First-principles data

A freestanding 0.84 nm thick membrane with (10-10) surface orientation, made of MoP [P-6m2] (6-atomic-layer slab, asymmetric termination, ordered F adsorption on the P-terminated top side at a coverage of 9.7 × 10¹⁴ atoms/cm²) was studied in PBEsol on rescaled r2SCAN geometries (remark: this method missed its lab check on elements' work functions), where its WF (avg. of top and bottom faces) equals 5.09 eV.
A Ga atom (bonded to 4 O; 3.65 Å from the defect) at interstitial H (charge -1; as a hydroxyl; nearest metals Ga at 2.4 Å, Zn at 2.5 Å, Zn at 2.5 Å, Zn at 2.7 Å and Ga at 2.7 Å) in amorphous indium gallium zinc oxide with an atomic ratio of In:Ga:Zn = 1:3:2 was studied in HSE06 on r2SCAN geometries (remark: such values missed their lab check; a learned potential made the glass; metals trap two of the electrons, and in HSE06 such forms are almost never as stable as charge +1; includes a lasting rearrangement of the glass), where its NQCC C_Q for Ga-71 equals 13.3 MHz.
MoO2Cl2 adsorbed on a full inhibitor layer of 3-hexyne (bound by hexyne → C6H9* + ½ H2; 3.4 per nm²) on clean Co(0001) (1.47 nm² of surface per supercell) was studied in transition-state theory on r2SCAN+rVV10 (remark: not checked against measurements; with estimated vibrations), where its E_a(molecular desorption, 400 °C) in the Arrhenius rate law equals 0.71 eV, its log10(ν_des / s⁻¹) for desorption of the intact molecule at 400 °C equals 17.2, its log10 of the molecular desorption rate constant in s⁻¹ at 250 °C equals 10.3, its log10 of the molecular desorption rate constant in s⁻¹ at 400 °C equals 11.9 and its log10 of the molecular desorption rate constant in s⁻¹ at 550 °C equals 12.8.
Within rev-vdW-DF2, MoH2Cp2 adsorbed on Mo(110) precovered with 11.4 NH per nm² (slab area 1.75 × 10⁻¹⁴ cm² per cell) (remark: this method missed its lab check on clean surfaces; it may split as it lands) is found to have an adsorption energy (negative values indicate binding) of -0.79 eV.
the gas-phase ion-pair formation e⁻ + Rh(EtCp)(C2H4)2 → Rh(EtCp)(C2H4)⁻ + C2H4⁺ + e⁻ was studied in B2GP-PLYP-D3(BJ)//ωB97X-D3(BJ) (remark: not checked against measurements), where its minimum energy thermochemically required for the reaction at 0 K equals 11.24 eV.
Within PBEsol with a finer k-mesh on r2SCAN+rVV10 geometries, a shorted capacitor of polar (Pca21) Hf0.5Zr0.5O2 (001) between Si-ended MoSi2(001) electrodes (8 cation planes thick, ordered alloy, tetragonal MoSi2 strained to fit the film, abrupt single-domain model, polarization counted from cubic fluorite, polarized from bottom to top, with one O moved from the film's outermost layer into the electrode at the top interface, one per 53 Å², neutral cell) (remark: not checked against measurements; an unfinished lab check has two electrodes in the wrong order) is found to have an energy to transfer that O atom into the electrode of 3.86 eV.
Within B2GP-PLYP-D3(BJ)//ωB97X-D3(BJ), gaseous Mo(OMe)3 (name: trimethoxomolybdenum) is found to have a doublet-state electronic energy with respect to the quartet state of 0.38 eV.
Within r2SCAN on HSE06 geometries, the B_C-H_i complex in 4H-SiC [P63mc] (4H polytype, charge -1, spin 1/2, on the quasi-cubic site of C, about Cs symmetry, nucleus: Si with 3 C at 1.89 to 1.91 Å and 1 B at 1.93 Å, 2.9 Å from the atom with the most spin, mean of 2 alike) (remark: this charge is never the stable one; the isotropic part lacks core polarization) is found to have a Fermi-contact hyperfine coupling a for silicon-29 of -17.3 MHz and an anisotropic ²⁹Si hyperfine constant b (A∥ = a + 2b) of -4.80 MHz.
Within transition-state theory on HSE06-D3(BJ)//r2SCAN+rVV10, the reaction O-H* + GaMe3 → O-GaMe2* + CH4 (GaMe3 = trimethylgallium) on a-SiO2 (4.1 OH/nm²) (cell footprint 1.45 nm², gas pressure set to 10 Pa) (remark: r2SCAN+rVV10 missed its lab check on sticking probabilities; one patch of a glass that a learned potential made; the slab has a lower form) is found to have an E_a(from adsorbed state, 250 °C) in the Arrhenius rate law of 0.24 eV, a log10 of the surface reaction rate constant relative to the adsorbed state, k in s⁻¹, T = 250 °C of 10.4, a base-10 logarithm of the reverse rate coefficient in s⁻¹ at 250 °C of -1.5 and a log10 γ (γ = reaction probability per collision) at 250 °C of -1.6.
Sc-substituted wurtzite AlN (41.7% cation-site substitution) ((0001) film, +2% biaxial strain, one Al28Sc20N48 SQS, single-domain) was studied in r²SCAN (remark: not checked against measurements), where its elastic stiffness coefficient c11 (Voigt notation) equals 285 GPa, its elastic stiffness coefficient c12 (Voigt notation) equals 144 GPa, its elastic stiffness coefficient c13 (Voigt notation) equals 134 GPa, its elastic stiffness coefficient c33 (Voigt notation) equals 129 GPa and its elastic stiffness coefficient c44 (Voigt notation) equals 119 GPa.
Within r2SCAN+rVV10, tetragonal PbTiO3:F (F_O at a head-to-tail 90° DW, wall plane (101)) (charge state +1, defect at fractional coordinates (0.5, 0, 0.5) of the nonpolar parent cell, one defect per 89 Å² of domain wall) is found to have a shortest bond length of F at its most favourable position at the domain wall of 2.09 Å, a net Bader charge of F at its preferred position at the wall of -0.81 e, a distance from F to its nearest bonded neighbour in the preferred domain of 2.09 Å and a Bader charge on F in the energetically favored domain of -0.81 e.
Within r2SCAN+rVV10, a regular Si-Si bond near the interface of Si4O5N2 on Si(001) (0.1 Å into the amorphous Si4O5N2 from interface 2, total charge 0, reaction: Si-Si + H2 → Si-H + H-Si) (remark: one path at one site in one model; more than one step, with one saddle converged; not checked against measurements) is found to have an E_a (forward) of 2.07 eV and an energy of the transition state relative to the final state of 0.94 eV.
KCu4Se3 [P4/mmm] (structure optimized with r2SCAN) was studied in r2SCAN + Boltzmann transport with a constant mean free path (remark: this method missed its lab check; so anisotropic that a polycrystal's value can lie far from the mean), where its apparent charge-carrier density from the modulus of the mean Hall constant at 295 K equals 0.623 ×10²² cm⁻³ and its Hall mobility per nm of mean free path at 295 K equals 3.11 cm² V⁻¹ s⁻¹.
gaseous La(iPrCp)⁻ (anion of: (isopropylcyclopentadienyl)lanthanum) was studied in ωB97M-V//ωB97X-D3(BJ), where its spin multiplicity of the ground state equals 2.
the titanium-containing Σ = 3 (112)[1-10] symmetrical tilt boundary in face-centred cubic Cu (occupying Cu lattice sites, 3.19 solutes per nm²) was studied in LAK + Landauer transport (remark: the same calculation in r2SCAN missed its lab check on pure metals' clean boundaries; may not be converged), where its Δγ_GB (specific resistance change from the clean GB) equals 0.378 fΩ m², its AR equals 0.487 fΩ m², its mean electron reflectance equals 35.4 % and its conductance per area from the Landauer formula equals 0.7268 ×10¹⁵ S/m².
Within r2SCAN-D4//ωB97X-D3(BJ), the gas-phase electron-impact dissociative ionization Mo(O)H2 + e⁻ → H⁺ + Mo(O)H + 2e⁻ (remark: not checked against measurements) is found to have a minimum energy thermochemically required for the reaction at 0 K of 16.50 eV.
Mo(CO)6 adsorbed on a full inhibitor layer of acetylacetone (enol) (bound by Hacac + NH2* → C5H7O2* + NH3; 3.4 per nm²) on amorphous Si3N4 with 4.3 NH2 and 4.3 NH per nm² (1.16 nm² cell) was studied in transition-state theory on HSE06-D3(BJ)//r2SCAN+rVV10 (remark: not checked against measurements; one patch of a glass that a learned potential made; the slab has a lower form; with estimated vibrations), where its E_a(molecular desorption, 250 °C) in the Arrhenius rate law equals 0.39 eV, its log10 of the molecular desorption rate constant in s⁻¹ at 150 °C equals 11.7 and its log10 of the molecular desorption rate constant in s⁻¹ at 250 °C equals 12.7.
Within RPBE on r2SCAN geometries, one impact of a neutral 35 eV Ar atom on fluorinated monoclinic HfO2(-111), with 18.3 F per nm² (incident along the normal, on a line that passes 1.14 Å from F 1.0 Å above the top and 1.30 Å from Hf 0.5 Å below the top, slab at 0 K, at the moment of the greatest force on the projectile) (remark: not checked against measurements; one trajectory, not a mean) is found to have a relative potential energy (reference: substrate at rest, projectile far from the surface) of 7.91 eV.
Within r2SCAN+rVV10//rev-vdW-DF2, AlClI* → AlCl* + I* on Al/Co-terminated CoAl(110) (remark: the same calculation in rev-vdW-DF2 missed its lab check; a bond is so stretched that an adsorbate may be little more than its pieces; the slab's lower magnetic state isn't used) is found to have an activation energy from the adsorbed reactant of 0.22 eV.
PF3 adsorbed on Si-terminated tetragonal MoSi2(112) was studied in r2SCAN+rVV10//rev-vdW-DF2 (remark: the same calculation in rev-vdW-DF2 missed its lab check), where its adsorption energy (negative values indicate binding) equals -0.60 eV and its reaction energy to form it from the gases HF, PH3 and H2 equals -2.00 eV.
CH3CH(a) → CH3C(a) + H(a) on the Ru(0001) facet was studied in optB88-vdW//rev-vdW-DF2 (remark: not checked against measurements), where its reaction energy relative to isolated adsorbed species, without coadsorbate interactions equals -0.72 eV.
Within HSE06, Ti on In's site in zinc-blende InP [F-43m] (in its lowest form at each charge) is found to have a defect level E(+1/0) − E_v, hydrostatic strain with ΔV/V₀ = -1.5% of 0.600 eV, a defect level E(+1/0) − E_v, hydrostatic strain with ΔV/V₀ = +1.5% of 0.586 eV, a defect level (+1/0) above E_v with -2% biaxial strain in the (001) plane, in the energetically preferred orientation of 0.498 eV, a defect level (+1/0) above E_v with +2% biaxial strain in the (001) plane, in the energetically preferred orientation of 0.439 eV, a CTL (+1/0) from the valence band edge at -1% strain, [110] uniaxial loading, most favourable orientation of 0.536 eV and a CTL (+1/0) from the valence band edge at +1% strain, [110] uniaxial loading, most favourable orientation of 0.555 eV.
gaseous W(NtBu) (name: (tert-butylimido)tungsten) was studied in ωB97M-V//ωB97X-D3(BJ) (remark: not checked against measurements), where its vertical IP equals 6.76 eV, its AIE equals 6.73 eV, its VEA equals 0.42 eV, its EA_adiab equals 0.58 eV and its vertical electron detachment energy of the anion equals 0.86 eV.
Within detailed balance with unit sticking on rev-vdW-DF2, CH2NH on the Al-terminated (110) surface of Al3Ti (remark: this method missed its lab check on binding energies) is found to have a lg(k_des/s⁻¹) at T = 200 °C of 1.6, a lg(k_des/s⁻¹) at T = 300 °C of 4.4 and a lg(k_des/s⁻¹) at T = 400 °C of 6.3.
the Σ57 (227)[1-10] symmetric tilt grain boundary in CsCl-type RhAl was studied in LAK + Landauer transport (remark: the same calculation in r2SCAN missed its lab check on pure metals' clean boundaries), where its AR equals 2.74 fΩ m², its mean electron reflectance equals 54.1 % and its conductance per area from the Landauer formula equals 0.1977 ×10¹⁵ S/m².
Within RPBE on r2SCAN geometries, Ta4N5 [I4/m] is found to have a formation energy of -0.89 eV atom⁻¹.
interstitial H in amorphous InGaZnO4 of low density (5.24 g/cm³) (168-atom sample no. 3) was studied in HISS + transition-state theory with r2SCAN prefactors (remark: a learned potential made the glass; the activation energy is too high, to judge by measurements), where its diffusion activation energy of the defect (charge state +1, 100–400 °C) equals 1.30 eV and its lg(D_0 / cm² s⁻¹), charge state +1, Arrhenius fit over 100–400 °C equals -2.1.
C49 ZrSi2 (relaxed using the r2SCAN functional, c the shortest axis and b the longest) was studied in r²SCAN, where its ballistic-limit conductance per cross-sectional area, current crossing the (111) plane equals 0.340 ×10¹⁵ S/m².
Within r²SCAN, an O atom (bonded to 4 In; 3.06 Å from the defect) at an O vacancy holding one H (charge +1; as H on metal; the missing O was bonded to 3 In; nearest metals In at 2.0 Å, In at 2.3 Å, In at 2.4 Å, In at 3.1 Å and In at 3.6 Å) in amorphous indium gallium zinc oxide with an atomic ratio of In:Ga:Zn = 10:1:1 (remark: such values missed their lab check; a learned potential made the glass; the sign means little, as η is near 1) is found to have a C_Q(¹⁷O) of -2.65 MHz and a η_Q of 0.92.
Within ωB97M-V//ωB97X-D3(BJ), the gas-phase dissociation Ni(MeCp)H⁺ → Ni(MeCp) + H⁺ (remark: not checked against measurements) is found to have a dissociation energy D_0 of 8.61 eV.
the gas-phase dissociation SeHF → SeF + H was studied in PBE0-D3(BJ)//ωB97X-D3(BJ) (remark: not checked against measurements), where its bond dissociation energy (BDE) at 0 K equals 2.99 eV.
Within CCSD(T)//ωB97X-D3(BJ), the gas-phase ion-pair dissociation e⁻ + OF2 → OF⁺ + F⁻ + e⁻ (remark: not checked against measurements) is found to have a minimum energy thermochemically required for the reaction at 0 K of 10.97 eV.